DFT results

compound; symmetry; system; theory; remark; log10 of the vacancies per host atom needed to trap half of the B (100 °C); log10 of the vacancies per host atom needed to trap half of the B (400 °C); log10 of the vacancies per host atom needed to trap half of the B (800 °C)
purple gold; Fm-3m; boron trapped by the gold vacancy; RPBE on rescaled r2SCAN geometries; "not checked against measurements; the lowest interstitial has a host atom off its site, which may take a high barrier to reach"; -44.5; -24.5; -15.3
HfC; Fm-3m; B trapped at a vacancy of Hf; PBEsol on rescaled r2SCAN geometries; "not checked against measurements; the lone vacancy reconstructs, with host C displaced off the lattice sites"; -70.1; -38.7; -24.2
vanadium monocarbide; Fm-3m; boron trapped by the carbon vacancy; RPBE on rescaled r2SCAN geometries; "not checked against measurements; run without spin, though r2SCAN would give the crystal moments"; -9.0; -5.0; -3.2